DFT results

At the r2SCAN level, Na3Mn2USe6 [C2/m] shows a mean Bader charge (Na) of 0.86 e, a mean Bader charge (Mn) of 1.21 e, a mean Bader charge (U) of 2.03 e and a mean Bader charge (Se) of -1.17 e.
According to r2SCAN, FeB-type YPt has a mean Bader charge (Y) of 1.74 e and a mean Bader charge (Pt) of -1.74 e.
At the r2SCAN level, tetragonal NbFeRuZn [I4̄m2, no. 119] shows a mean Bader charge (Nb) of 1.01 e, a mean Bader charge (Fe) of -0.03 e, a mean Bader charge (Ru) of -1.00 e and a mean Bader charge (Zn) of 0.03 e.
At the r2SCAN+rVV10 level, rhombohedral SmH₂Br [R3̄m, no. 166] shows a mean Bader charge (Sm) of 1.90 e, a mean Bader charge (H) of -0.62 e and a mean Bader charge (Br) of -0.65 e.